First-principles data

1. BN (space group F-43m), vacancy of B, charge 0, spin 3/2, about Td symmetry, nucleus: B with 4 N at 1.56 Å, 3.85 Å from the atom with the most spin, mean of 12 alike: HSE06 quadrupole coupling eQVzz/h of ¹¹B -0.03 MHz, net spin on the atom (in its Voronoi cell) 0.004 electrons, net p spin on the atom (in its PAW sphere) 0.002 electrons